tetragonal CaPd2Au4 in #139 / r²SCAN-L / cell volume per atom 19.0 Å³/atom
MoReS2Te2 in Imm2, neutral Te-on-S antisite (next to 2 Mo and 1 Re), 24-atom cell, from the pure elements / MACE-MPA-0 (machine-learned potential) / E_f 1.15 eV
monoclinic Pd8SbP2 in #12 / r²SCAN / a 7.372 Å / lattice constant b 10.82 Å / length of lattice vector c 4.387 Å / β (conventional cell) 104.8 degrees
monoclinic Mo4SeS2Te5 in #8 / HSE06@PBE / calculated band gap 0.85 eV
Ag4Zn2Ga5 in C2/m, (001) surface, 12.6 Å film / PBEsol / γ_surf 1.01 J/m^2
W2Mo in C2/m / HSE06 / average DOS within approximately ±0.4 eV of the Fermi level 0.349 states/eV per atom
trigonal MnPbTeO6 in #149 / PBEsol (remark: not the ground state) / largest on-site spin moment 2.471 μB
RuFeIr3, (001)-oriented film, ≈10-Å-thick layer with the outermost Ir substituted by Co, indices in the ordered crystal's lattice basis / PBEsol / mean nearest-neighbour (NN) spacing 2.543 Å / vertical height h between the lowest and highest atoms 8.082 Å / nearest-neighbor distance between a substituted site and the rest of the film 2.521 Å
hexagonal RhAl3 in #194 / PET-OMAD-S (machine-learned potential) / cell volume per atom 15.1 Å³/atom
Pt3In4 in R-3m, neutral In-on-Pt antisite (next to 6 In and 2 Pt), 28-atom cell, In-rich / r²SCAN+SOC (remark: doubtful: it includes the strain energy of another functional's geometry) / E_f -0.47 eV
tetragonal SrRh2Sn2 in #139, (1 0 1) surface plane, 4.1 Å slab / HSE06 (remark: doubtful) / average DOS within approximately ±0.2 eV of the Fermi level 0.521 states/eV per atom
tetragonal MgC2 in #136, substitutional Nb on the Mg site (NbMg), 1/16 substitution / r²SCAN / ΔE_sub 1.29 eV
SrCaRuCuZn6 in Cm / r²SCAN / average DOS within approximately ±0.4 eV of the Fermi level 0.414 states/eV per atom
Pd5S2 in P-1, neutral Pd vacancy (4-fold site), 28-atom cell / PBEsol / average DOS within approximately ±0.4 eV of the Fermi level 0.614 states/eV per atom
MgLa2SiO6 in I4/m, (100) surface, 5.4 Å film / PBEsol / γ_surf 1.12 J/m^2
monoclinic PbCO2Cl in #12, (1 1 0) surface plane, 4.1 Å slab / PET-MAD-S 1.6 (machine-learned potential) / γ_surf 0.20 J/m^2